Hf₃CrN₄ (space group C2/m, no. 12) by r2SCAN => magnetization M 0.19 Bohr magnetons per atom
Li2MnF6 (space group P-31c), +4.5% uniaxial strain along [0001] by PBE => magnetization M 0.33 Bohr magnetons per atom
CoIr (space group P4/mmm, no. 123) by PW91 => magnetization M 0.53 Bohr magnetons per atom
LuNi₄P₂ (space group P4₂/mnm, no. 136) by PBE => magnetization M 0.00 Bohr magnetons per atom
Ni₃Cu (space group Cmmm, no. 65) by r2SCAN => magnetization M 0.44 Bohr magnetons per atom
FeGa2Te4 (space group P-42m), at 6 GPa by PBE => magnetization M 0.00 Bohr magnetons per atom
CoPt₇Ni₆ (space group C2/m, no. 12), +0.5% strain applied along the [001] axis by LDA => magnetization M 0.47 Bohr magnetons per atom
Ruddlesden–Popper Sr₃Ru₂O₇ (space group I4/mmm, no. 139) by r2SCAN => magnetization M 0.34 Bohr magnetons per atom